Crystal & Space group & Method & Result \\
\hline
tetragonal Ag$_2$WSe$_4$ & I$\bar{4}$2m, tetragonal & r2SCAN+rVV10 shifted to the HSE06 gap & ordinary refractive index at 589 nm 3.58; index of refraction for c-polarized light (589 nm) 4.03 \\
lanthanum neodymium copper oxide LaNdCu2O4 & #164 & r2SCAN shifted to the HSE06 gap & ordinary refractive index at 589 nm 2.18; index of refraction for c-polarized light (589 nm) 2.02 \\
monoclinic Tl$_3$Pm$_2$AcTe$_6$ & C2/m, monoclinic & r2SCAN+rVV10 shifted to the HSE06 gap & b-axis refractive index at 589 nm 3.40; refractive index at 589 nm in a direction 11° from the a axis 3.40; n(589 nm) at 29° from c 3.42 \\
trigonal NaLi$_2$YAs$_2$ & P$\bar{3}$m1, trigonal & r2SCAN shifted to the HSE06 gap & ordinary refractive index at 589 nm 3.88; index of refraction for c-polarized light (589 nm) 4.43 \\